Computed values

At the DFT (r2SCAN) level, PtPdSi2 (space group No. 11) shows a shortest Pd nearest-neighbour distance of 2.425 angstrom and a first-shell Pd bond distance (max.) of 2.904 angstrom. According to DFT (r2SCAN), TiPd2Ag4 (space group C2/m) has a shortest Pd nearest-neighbour distance of 2.651 angstrom and a first-shell Pd bond distance (max.) of 3.137 angstrom. According to DFT-PBEsol, Fe3Co4Pd (space group No. 6) has a shortest Pd nearest-neighbour distance of 2.536 angstrom and a first-shell Pd bond distance (max.) of 3.023 angstrom. At the DFT-PBEsol level, Mn3FePd4 (space group No. 10) shows a shortest Pd nearest-neighbour distance of 2.640 angstrom and a first-shell Pd bond distance (max.) of 2.918 angstrom. At the DFT (r2SCAN) level, Pd4AuCuSn4 (space group No. 6) shows a shortest Pd nearest-neighbour distance of 2.568 angstrom and a first-shell Pd bond distance (max.) of 3.053 angstrom. According to r²SCAN+rVV10, MnPdSeS3 (space group No. 8) has a shortest Pd nearest-neighbour distance of 2.388 angstrom and a first-shell Pd bond distance (max.) of 2.498 angstrom. At the DFT (r2SCAN) level, Pd3Au2Ga2 (space group No. 12) shows a shortest Pd nearest-neighbour distance of 2.498 angstrom and a first-shell Pd bond distance (max.) of 2.902 angstrom. According to DFT-PBEsol, CoPdNi4 (space group C2/m) has a shortest Pd nearest-neighbour distance of 2.527 angstrom and a first-shell Pd bond distance (max.) of 2.557 angstrom.